Simulation summary

Calculations on Ag2CdSiSeTe3 (space group Cm) (-3.6% biaxial strain in the (100) plane, other dimensions held) with PET-OMat-S (machine-learned potential) yield a lowest Γ-point phonon frequency excluding acoustic modes (imaginary reported as negative) of 14.44 1/cm.
Calculations on BiSbAlS₄Br (space group Cm) (-2.4% biaxial strain in the (001) plane, other dimensions held) with MACE-MPA-0+D3(BJ) (machine-learned potential) yield a lowest Γ-point phonon frequency excluding acoustic modes (imaginary reported as negative) of 54.21 1/cm.
Calculations on SrC₂N₂Se₂ (space group C2/c) (on the lattice of CaC2N2Se2) with GGA-PBEsol yield a lowest Γ-point phonon frequency excluding acoustic modes (imaginary reported as negative) of 15.81 1/cm, an ε∞ (isotropic average) of 4.336 and a directionally averaged long-wavelength refractive index of 2.082.
With GGA-PBEsol, we obtain for MoW₃O₁₂ (space group Pm) (+1.6% biaxial strain in the (001) plane) a lowest Γ-point phonon frequency excluding acoustic modes (imaginary reported as negative) of -224.1 1/cm.
Calculations on CoB (space group Pnma) (+0.8% biaxial strain in the (001) plane) with r²SCAN yield a lowest Γ-point phonon frequency excluding acoustic modes (imaginary reported as negative) of 193.5 1/cm.
With PET-MAD-S 1.6 (machine-learned potential), we obtain for HfNbTa₂Ge₂ (space group Cmcm) a lowest Γ-point phonon frequency excluding acoustic modes (imaginary reported as negative) of -54.72 1/cm.
Calculations on Mg₂AgGaTe₄ (space group I4̄2m) (+3% uniaxial strain along [001]) with GGA-PBEsol yield a lowest Γ-point phonon frequency excluding acoustic modes (imaginary reported as negative) of 38.22 1/cm.
Calculations on TiOs₂Ge (space group Fm3̄m) with LDA yield a lowest Γ-point phonon frequency excluding acoustic modes (imaginary reported as negative) of 188.6 1/cm.
With PET-OMat-S (machine-learned potential), we obtain for purple plague (AuAl₂) (space group Fm3̄m) (-1% biaxial strain in the (111) plane) a lowest Γ-point phonon frequency excluding acoustic modes (imaginary reported as negative) of 210.4 1/cm.
Calculations on Sr₂CaO₃ (space group P3̄m1) (-1% biaxial strain in the (0001) plane) with rigid-ion Morse (force field) yield a lowest Γ-point phonon frequency excluding acoustic modes (imaginary reported as negative) of 111.4 1/cm.
With GGA-PBEsol, we obtain for CsNa₂H₃ (space group Immm) a lowest Γ-point phonon frequency excluding acoustic modes (imaginary reported as negative) of 78.62 1/cm, an ε∞ (isotropic average) of 3.330 and a directionally averaged long-wavelength refractive index of 1.825.
Calculations on Ti₂GaS (space group R3m) with GGA-PBEsol yield a lowest Γ-point phonon frequency excluding acoustic modes (imaginary reported as negative) of 116.8 1/cm.